First-principles data

| Crystal | Space group | System | Theory | Remark | Result | lab value |
|---|---|---|---|---|---|---|
| Nb$_2$WMo$_4$ | Fmm2, no. 42 | Ta$_{\mathrm{Nb}}$ (next to 2 Mo, 4 Nb and 2 W), 12.5% Ta | r²SCAN+SOC | - | density of states within about 0.4 eV of the Fermi level 0.549 states/eV per atom | - |
| HfZrC | P3m1, no. 156 | N$_{\mathrm{C}}$, 1 in 9 | PBEsol | - | density of states within about 0.4 eV of the Fermi level 0.781 states/eV per atom | - |
| VCr4Al | F-43m | neutral V vacancy, 24-atom cell, from the pure elements | HSE06 | doubtful: it includes the strain energy of another functional's geometry | formation energy 5.2 eV | - |
| wurtzite BeO | - | Ru$_{\mathrm{Be}}$, 12.5% Ru | HSE06 | doubtful | computed widest gap near the Fermi level 3.487 eV | undoped BeO (P63mc): band gap = 10.59 eV (ground-state structure, not zinc-blende) |
| Ti$_4$Fe$_4$Co$_{15}$Au | R3m, no. 160 | - | PBEsol | doubtful | density of states within about 0.4 eV of the Fermi level 1.212 states/eV per atom; spin polarisation near the Fermi level -57.35 %; largest spin moment on one atom 2.797 μB | - |
| Pd2Al | I4/mmm | (101) surface, 14.1 Å film | r2SCAN | - | work function 4.4 eV | - |
| Y2Ta2C3 | C2/m | - | SevenNet-0 (machine-learned potential) | - | formation energy -0.6 eV/atom | - |
| Mg$_2$Pt$_3$Si | R$\bar{3}$m, no. 166 | Pt$_{\mathrm{Mg}}^{×}$, 24-atom cell | r2SCAN | - | mean outward shift of the defect site's first shell of neighbours -0.033 Å; largest shift of a host atom 0.317 Å | - |
| V$_3$GaC(110) | Cmcm, no. 63 | 8.5 Å film | r²SCAN+SOC | - | computed band gap 0.0 eV | - |
| Hf$_4$P$_5$ | I4/m, no. 87 | - | PET-MAD-S 1.6 (machine-learned potential) | - | formation energy -1.3 eV/atom | - |
| InGaAl3Sb5 | Imm2 | (010) surface, 8.8 Å film | LDA | - | electron affinity 4.2 eV | - |
| Ba$_2$Au$_3$Sn$_4$As | P$\bar{4}$m2, no. 115 | V$_{\mathrm{Sn}}^{×}$ (site 2 of 3), 30-atom cell | r2SCAN | - | density of states within about 0.4 eV of the Fermi level 0.397 states/eV per atom | - |
| In$_4$Ga$_4$P$_7$As | Cm, no. 8 | Cd$_{\mathrm{In}}$ (site 1 of 4), 1 in 12 | PBEsol+D3 | doubtful: it includes the strain energy of another functional's geometry | substitution energy 0.8 eV | - |
| CV$_2$ | P$\bar{3}$m1, no. 164 | Zr$_{\mathrm{V}}$, 1 in 18 | r2SCAN | - | lattice constant a 2.903 Å; lattice constant c 4.561 Å; mean distance from the doped site to its 3 nearest neighbours 2.189 Å; change in volume per atom 3.199 % | - |
| Hf$_3$Te | I$\bar{4}$, no. 82 | - | SevenNet-l3i5 (machine-learned potential) | - | volume 22 Å³/atom | - |
| sapphire (Al$_2$O$_3$) | - | Fe$_{\mathrm{Al}}$, 1 in 16 | PBEsol+SOC | - | net spin moment of the cell 4.995 μB; largest spin moment on one atom 3.991 μB; largest orbital moment on one atom, in size 0.018 μB | - |
| Si$_4$AsN$_3$O$_2$ | P1, no. 1 | - | SevenNet-0 (machine-learned potential) | - | volume 14 Å³/atom | - |
| Sr$_3$ScCrO$_6$ | R$\bar{3}$c, no. 167 | - | HSE06 | not the ground state | lattice constant a 9.687 Å; lattice constant c 10.90 Å | - |
| SrLaRh$_2$N$_2$ | P$\bar{4}$m2, no. 115 | O$_{\mathrm{N}}$, 1 in 8 | r2SCAN | - | lattice constant a 3.810 Å; lattice constant c 7.548 Å; mean distance from the doped site to its 2 nearest neighbours 1.984 Å; change in volume per atom -0.126 % | - |
| Hf$_4$FePt(101) | P4/mcc, no. 124 | 8.3 Å film | vdW-DF3-opt2 | doubtful: it includes the strain energy of another functional's geometry | surface energy 2.1 J/m2 | - |
| ScAlGe | - | thin (100)-oriented layer, about 8 Å thick (on the ordered crystal's own axes), with In for the outermost Al | HSE06 | - | density of states within about 0.2 eV of the Fermi level 0.337 states/eV per atom | - |
| Hf$_5$IrNi$_2$ | Fmmm, no. 69 | V$_{\mathrm{Ir}}^{×}$, 32-atom cell, from the pure elements | r2SCAN | - | formation energy 4.4 eV | - |
| La$_3$Si$_2$CO$_9$F$_3$ | Amm2, no. 38 | - | HSE06 | - | computed band gap 4.7 eV | - |
| β′-Mg$_9$Si$_5$ | - | Sb$_{\mathrm{Si}}$ (site 1 of 3), 1 in 10 | HSE06 | - | density of states within about 0.4 eV of the Fermi level 0.174 states/eV per atom | - |
| CoGe(100) | Pnma, no. 62 | 5.4 Å film | r2SCAN | doubtful: the cells may be in different spin or electronic states, so their differences needn't come from the stated change | density of states within about 0.2 eV of the Fermi level 0.469 states/eV per atom | - |
| MgHf$_2$In$_3$ | Cmmm, no. 65 | - | mBEEF | - | density of states within about 0.4 eV of the Fermi level 0.373 states/eV per atom | - |
| Ge$_5$Si | P$\bar{1}$, no. 2 | Ga$_{\mathrm{Ge}}$ (site 5 of 5), 1 in 20 | HSE06 | doubtful: it includes the strain energy of another functional's geometry | substitution energy 0.5 eV | - |
| MoRuCoSi$_3$ | R3m, no. 160 | vanadium-on-Mo substitution (4-fold site), 1 in 6 | PBEsol | - | substitution energy -0.5 eV | - |
| KCaAs | P4/nmm, no. 129 | - | PET-OMAD-S (machine-learned potential) | without LO-TO splitting | highest zone-center phonon frequency 227 cm-1 | - |
| MgPtPdAl(110) | F$\bar{4}$3m, no. 216 | 8.7 Å film | r2SCAN | - | surface energy 1.2 J/m2 | - |
| NbW$_2$MoTe$_8$ | P3m1, no. 156 | - | vdW-DF-cx | - | density of states within about 0.4 eV of the Fermi level 0.307 states/eV per atom | - |
| Sr$_3$BeN$_2$O(110) | P4/mmm, no. 123 | 13.2 Å film | r²SCAN+rVV10 | - | surface energy 0.7 J/m2 | - |